First-principles data

Task: estimate the PBEsol result for Al_Ti-V_Ti pair in titanium trialuminide [I4/mmm] (D022 structure) (remark: the same calculation in r2SCAN missed its lab check on diffusion in compounds).
Answer: effective formation energy (stoichiometric crystal at 300 °C) 2.64 eV